We ran optB88-vdW//rev-vdW-DF2 on the reaction Ru(dmbd)(CO)3* → Ru(CH3C(CH2)C(CH2)CH2)(CO)3* + H* on Ru(10-15) precovered with 1.2 dmbd per nm² (1.69 nm² cell, dmbd: 2,3-dimethylbutadiene) (remark: the same calculation in rev-vdW-DF2 missed its lab check on clean surfaces' barriers; an adsorbed state may be short-lived) and found that its E$_{TS}$ − E$_{IS}$, with the adsorbed reactant as initial state is 1.05 eV.
We ran r²SCAN+rVV10 on the reaction Si-CH3 + H2S → Si-SH + CH4 of one molecule with one Si-CH3 bond in hydrogenated a-SiC containing 42 atom % H (Si$_{40}$C$_{44}$H$_{60}$ supercell) (at one 1.88 Å bond picked as typical, with the attacked Si bonded to 4 C, and the leaving C to 3 H and 1 Si at angles of 106°, 108° and 120° to the bond) (remark: not checked against measurements; the glass is a bond-switching model) and found that its reactant complex energy with respect to the isolated molecule and the empty glass is 0.45 eV.